DFT results

crystal; symmetry; method; result
Sr-Ga-Al compound SrGa₂Al; Pnma; r²SCAN; "interband ε2 at 3 eV 20; interband ε2 at 5 eV 6.1"
La-Rh-Ir compound La₃Rh₇Ir₂; R3̄m; r²SCAN; "interband ε2 at 3 eV 17; interband ε2 at 5 eV 9.5"
PdAs₃ (palladium arsenide); Im3̄; r²SCAN; "interband ε2 at 3 eV 15; interband ε2 at 5 eV 8.5"
Fe-Rh-Pt compound FeRhPt₂; P4/mmm; r²SCAN; "interband ε2 at 0.5 eV 65; interband ε2 at 0.75 eV 54; interband ε2 at 1 eV 46; interband ε2 at 1.25 eV 39; interband ε2 at 1.5 eV 37; interband ε2 at 2 eV 30"
PdPt6Cu5; P2/m; r²SCAN; "interband ε2 at 3 eV 11; interband ε2 at 5 eV 4.6"
La₂Y₂S₃ (lanthanum yttrium sulfide); C2/m; r²SCAN+rVV10; "interband ε2 at 0.5 eV 49; interband ε2 at 0.75 eV 40; interband ε2 at 1 eV 26; interband ε2 at 1.25 eV 23; interband ε2 at 1.5 eV 16; interband ε2 at 2 eV 7.2"
Ba-Sr-Mg compound BaSr₂Mg₃; P4/mmm; r²SCAN; "interband ε2 at 3 eV 5.2; interband ε2 at 5 eV 1.7"
Ni-Bi compound NiBi₂; C2/m; r²SCAN; "interband ε2 at 3 eV 18; interband ε2 at 5 eV 7.7"
YRhPt2; P4/mmm; r²SCAN; "interband ε2 at 3 eV 15; interband ε2 at 5 eV 12"
LiVS₂ (lithium vanadium sulfide); P3̄m1; r²SCAN; "interband ε2 at 0.5 eV 24; interband ε2 at 0.75 eV 11; interband ε2 at 1 eV 6.3; interband ε2 at 1.25 eV 4.0; interband ε2 at 1.5 eV 3.1; interband ε2 at 2 eV 2.6"
Zr-Pd-Zn compound Zr₄PdZn; I422; r²SCAN; "interband ε2 at 0.5 eV 130; interband ε2 at 0.75 eV 76; interband ε2 at 1 eV 52; interband ε2 at 1.25 eV 40; interband ε2 at 1.5 eV 30; interband ε2 at 2 eV 18"
SnLa₄As₂Te; P2/m; r²SCAN+rVV10; "interband ε2 at 0.5 eV 26; interband ε2 at 0.75 eV 20; interband ε2 at 1 eV 13; interband ε2 at 1.25 eV 10; interband ε2 at 1.5 eV 8.6; interband ε2 at 2 eV 7.9"